DFT results

* BiAlSb<sub>2</sub>S<sub>6</sub> (R3m): LDA calculated bandgap energy 0.39 eV